Calculated properties

compound	space group	expt.	method	result
YPt	#221	YPt (phase not stated): formation enthalpy -208 kJ/mol (298 K, high temperature calorimetry)	r2SCAN meta-GGA	ΔH_f -1.27 eV per atom
Ga2ReN3	#194	-	r2SCAN meta-GGA	average volume per atom 12.4 Å3/atom
LiAg2F6	C2/c	-	r2SCAN meta-GGA	maximum atomic magnetic moment μ_max 0.41 Bohr magnetons; magnetization 0.00 T; energetic preference for ferromagnetism over the lowest-lying alternative ordering -20 meV per magnetic atom
Ti5Fe2GaC5	#123	-	DFT (PBEsol)	density 5.85 g cm⁻³; ΔE vs. competing phases 35 meV/atom; DOS(E_F) 0.37 per eV per atom